## LaPtGaO6 (P312)
MACE-MPA-0 (machine-learned potential) results
remark: without LO-TO splitting
ω_max(Γ): 614 1/cm

## MoCuO4 (Cmmm)
MACE-MPA-0 (machine-learned potential) results
remark: without LO-TO splitting
ω_max(Γ): 611 1/cm